compound  space group  system  method  remark  result
zinc-blende BN  -  Mn substituting for B (MnB), net spin moment: 2 μB for charge +2, 1 μB for charge +1  DFT-HSE06  such energies were too low in their lab check  vertical emission energy for radiative electron capture at charge state +2 5.11 eV; E_opt (vertical), hole photoionization to the valence band from charge +2 0.68 eV
HfN  No. 225  vacancy-mediated migration of Ge, on the N sublattice, in a pair with one N vacancy  optB86b-vdW on r²SCAN geometries  not checked against measurements; activation energies built on it missed their lab check  3D migration barrier 3.62 eV; energy of the highest solute–vacancy exchange transition state above the lowest-energy solute–vacancy pair 3.62 eV
the reaction Hf(CH2)(CH3)* → Hf(CH3)* + CH2* on Si-terminated HfSi(210) (axes b < c < a)  -  -  RPBE//rev-vdW-DF2  -  energy barrier for the surface reaction from the adsorbed initial state 1.03 eV
amorphous In-Ga-O with In:Ga = 1:5  -  metal with the most spin at an O vacancy (charge +1)  LAK on r²SCAN geometries  not checked against measurements; a learned potential made the glass; the isotropic part lacks core polarization; such forms are almost never the stable ones; some sites may ionize in a larger cell  isotropic ¹¹⁵In hyperfine coupling, mean over 5 sites where that is In 3629 MHz; ¹¹⁵In isotropic hyperfine constant A_iso (lowest of the 5 sites at which that atom is In) 1850 MHz; maximum isotropic ¹¹⁵In hyperfine coupling constant among 5 sites where that atom is In 6928 MHz; ¹¹⁵In isotropic hyperfine constant a_iso, 1σ over 5 sites where that metal is In 1966 MHz
amorphous In-Zn-O with In:Zn = 5:1  -  O atom (bonded to 3 In; to 4 In without the defect; 3.72 Å from the defect) at interstitial H (charge -1; as H on metal; nearest metals In at 1.8 Å, In at 2.3 Å, In at 2.4 Å, In at 3.6 Å and In at 3.7 Å)  DFT-r2SCAN  such values missed their lab check; a learned potential made the glass; usually not the lowest form at this charge; includes a lasting rearrangement of the glass  NQCC C_Q for ¹⁷O 3.77 MHz; EFG tensor asymmetry 0.59
β-Ga2O3  -  W substituting for Ga (WGa), charge +1, spin 1, on the Ga site with 6 O at a mean 2.00 Å, about C1 symmetry, nucleus: Ga with 4 O at 1.82 to 1.86 Å, 3.41 Å from the atom with the most spin  r²SCAN on HSE06 geometries  -  ⁶⁹Ga quadrupole coupling constant -22.2 MHz; site spin magnetisation (Voronoi-cell integration) 0.008 electrons
amorphous phase of In-Ga-Zn-O with 1:4:1 cation stoichiometry  -  O atom (neighbours Ga at 1.90 Å (which has 4 O), Ga at 1.99 Å (5 O), In at 2.14 Å (6 O), In at 2.60 Å (5 O); 2.51 Å from the defect) at an O vacancy (charge 0; the missing O was bonded to 1 In and 2 Ga; nearest metals Ga at 1.3 Å, In at 1.9 Å, Ga at 2.0 Å, Zn at 3.3 Å and Ga at 3.4 Å)  r²SCAN with a full core hole  such values missed their lab check; a learned potential made the glass  chemical shift of the O K absorption edge onset vs. the same atom with the defect absent -0.57 eV; centre-of-gravity shift of the O K-edge absorption spectrum with respect to the same atom in the defect-free cell -0.11 eV
hydroxylated α-Al2O3(0001), with 15.3 bridging OH per nm²  -  band of the antisymmetric Al-O stretch of OH bonded to two Al (mixed with the bend of OH bonded to two Al; one mode per cell) at the reacting site before the step O-H* + (O)2HfCl2* → (O)3HfCl* + HCl (earlier: HfCl4 binds at O-H and loses Cl as HCl, then the grafted group loses Cl as HCl to another O-H), 1.4 nm² cell  rev-vdW-DF2  such values missed their lab check in r2SCAN+rVV10; less sure, as it couples to atoms that were held  ω_harm 606 cm⁻¹
c-In2O3  -  Hf substituting for In next to Zn substituting for In (HfIn–ZnIn), global-minimum configuration found for each charge state  DD-r²SCAN  not checked against measurements  relaxation volume of the defect with charge 0 -4.9 Å3; lowest (most negative or least positive) strain derivative of the formation energy among defect orientations, (001) biaxial tension, q = 0 51 meV/%; largest (most positive or least negative) strain derivative of the formation energy among defect orientations, (001) biaxial tension, q = 0 68 meV/%; strain derivative of the defect formation energy for uniaxial stress along [110] (tensile strain positive), charge state 0, minimum over defect orientations 14 meV/%; highest slope of formation energy vs. tensile strain among defect orientations, uniaxial stress along [110], charge 0 33 meV/%
P-4m2 InAlP2 doped with 1.4×10^21 cm^-3 Te on P sites (6.25% substitution)  -  ordered-alloy model without spin-orbit coupling, periodic arrangement of neutral dopant atoms, undoped bulk r2SCAN cell dimensions  DFT-r2SCAN  not checked against measurements  doping-induced shift of the lowest level of the split conduction band edge -0.363 eV; spectral weight of the lowest CBM-derived level 40 %; doping-induced shift of the second-lowest level of the split conduction band edge 0.063 eV; unfolded spectral weight of the second-lowest component of the split conduction band minimum 49 %; change in energy on doping of the third-lowest component of the split conduction band edge 0.269 eV; w_3 of the split conduction band minimum 9 %
zinc-blende ZnSe  -  In substituting for Zn (InZn), N_defect = 1e20 cm^-3, charge state +1, free-carrier scattering omitted  r²SCAN + T-matrix and Boltzmann transport  this method missed its lab check on dopants that give free carriers  lattice thermal conductivity at room temperature with defect scattering from the mass difference only 16.3 W/(m·K)
MoOCl4 adsorbed on the Mo(110) surface precovered with 5.3 × 10^14 CO/cm²  -  A = 1.12 nm²  optB88-vdW//rev-vdW-DF2  the same calculation in rev-vdW-DF2 missed its lab check on clean surfaces; a pose with a barely broken bond is lower; an adsorbed state may be short-lived; it may split as it lands  adsorption energy E_ads (negative = bound) -5.17 eV; ΔE_ads relative to the clean surface (positive = weaker adsorption) 0.81 eV
HBr-covered rutile SnO2(110) (7.0 HBr/nm², initially bare)  -  removal of one surface atom as SnBr4(g), cell area 1.29 nm²  r²SCAN+rVV10  not checked against measurements; a rebuilt layer, which a real surface needn't reach; an upper bound; sensitive to the slab's thickness  energy of removal at the most favourable site found, using surface ligands where any are needed 3.44 eV
beta-Si3N4  P63/m  P on Si's site next to interstitial O, net spin 0 μB at charge +1 and 1 μB at charge 0, in a metastable form at charge 0  DFT-HSE06  the pair isn't bound at some charges; the carrier changes its orbital on the way; such barriers missed their lab check, and real ones can be far lower  ΔE_b for e⁻ capture (Marcus), initial charge state +1 0.00 eV; ΔE_b for hole capture, q = 0 (classical, from potential energy curves along the configuration coordinate) 0.88 eV; hole capture barrier from Marcus theory (initial charge state 0) 0.97 eV
anatase TiO2 with 1 Lu for Ti and 1 F for O in 16 formula units  -  lowest arrangement found, stress-free, space group Pmm2, the ideal anatase cell's axes a ≤ b, single domain at 0 K and fixed strain  DFT (LDA)  the same calculation in r2SCAN+rVV10 missed its lab check; functionals disagree on whether it's polar; the cell is polar, so this may be a frozen ferroelectric's response  large-signal permittivity along b over ±1 MV/cm 69.4; P_ind along b at 1 MV/cm 6.05 μC cm⁻²; stored energy density ∫E dP from 0 to 1 MV/cm along b 2.76 J/cm³
α-cristobalite SiO2(101) with 4.9 single silanols per nm²  -  reaction Zn-O-H* + Sn(NMe2)4 → Zn-O-Sn(NMe2)3* + HNMe2 (next cycle's ligand exchange; following O-H* + ZnMe2 → O-ZnMe* + CH4 and then O-ZnMe* + H2O → O-Zn(OH)* + CH4; the grafted Zn is bonded to one O and one OH of the surface), 1.63 nm² cell  HSE06-D3(BJ)//r²SCAN+rVV10  not checked against measurements  adsorption energy E_ads of the reactant (negative = exothermic) -1.82 eV; net energy change from isolated reactants to isolated products -1.11 eV; reaction energy ΔE at the best site sampled, with reactants and products at infinite separation -1.19 eV; reaction energy from isolated reactants to adsorbed products (before desorption) -1.87 eV; energy of desorption of the volatile reaction product 0.75 eV